Simulation summary

formula, system, functional, remark, transition level below conduction band (+1/0) [eV], transition level above valence band (+1/0) [eV]
self-trapped holes (a peroxide at charge +2) in amorphous InGaZnO4 of low density (4.75 g/cm³), "on atoms within a few Å of an O site at the top of the valence band, originally bonded to Zn at 1.92 Å, Zn at 1.94 Å, In at 2.12 Å", HSE06 (relaxed in HSE06), "a learned potential made the glass; not checked against measurements, and a related check on crystals missed; one site in one model", 2.04, 0.59